B3LYP-D4/C-PCM run on the transition state in the aqueous cleavage of the Ti-O bond of Ti(OH)3-OTi(OH)3 (a cluster model of TiO2) by OH⁻, 2 further explicit waters, etchant at 1 mol/L, hydrolysis; at this point: Ti-O breaks finished: Ti-O distance (bond to the leaving group) = 3.025 Å, magnitude of the imaginary frequency = 73 cm-1
ωB97X-D3(BJ) run on transition state of the gas-phase ligand exchange Ti(CH3CH(CH3)O)4 + Si2H6 → TiH(CH3CH(CH3)O)3 + CH3CH(CH3)OSiH2SiH3, S = 0 pathway finished: Ti-O distance (breaking bond) = 1.99 Å, Ti-O Mayer bond order (breaking bond) = 0.43, Si-H distance (breaking bond) = 1.59 Å, Si-H Mayer bond order (breaking bond) = 0.61, Ti-H distance (forming bond) = 1.94 Å, Ti-H Mayer bond order (forming bond) = 0.30